Computed values

Formula & Case & Method & Remark & Transition level above valence band of amorphous HfO2 (+1/-1) [eV] \\
\hline
interstitial H near the a-HfO$_2$/a-SiO$_2$ interface & 3.4 Å deep in the amorphous SiO$_2$ measured from interface #1, number of bonds: 1 to O for charge +1 e, 1 to Si for charge -1 e & DFT (r2SCAN) & one site in one model; the same calculation in HSE06 missed its lab check & 2.82 \\